{"formula": "In2AsP", "sg": "I-42d", "xc": "r2SCAN+rVV10", "formation enthalpy [eV atom⁻¹]": -0.35}
{"formula": "UMo6S8", "sg": "R-3", "xc": "hybrid DFT (HSE06)", "formation enthalpy [eV atom⁻¹]": -1.03}
{"formula": "BiLa3S6", "sg": "R-3, No. 148", "xc": "r2SCAN+rVV10", "formation enthalpy [eV atom⁻¹]": -1.95}
{"formula": "ScBe2B", "sg": "Cmcm", "xc": "DFT (r2SCAN)", "formation enthalpy [eV atom⁻¹]": -0.35}
{"formula": "GeSr2", "sg": "Fm-3m, No. 225", "xc": "DFT (r2SCAN)", "formation enthalpy [eV atom⁻¹]": -0.64}
{"formula": "B4MoY", "sg": "Pbam, No. 55", "xc": "hybrid DFT (HSE06)", "formation enthalpy [eV atom⁻¹]": -0.69}
{"formula": "K8LiTe", "sg": "P4/nmm, No. 129", "xc": "DFT (r2SCAN)", "formation enthalpy [eV atom⁻¹]": -0.37}
{"formula": "N2RbTc", "sg": "Fd-3m, No. 227", "xc": "DFT (r2SCAN)", "formation enthalpy [eV atom⁻¹]": -0.29}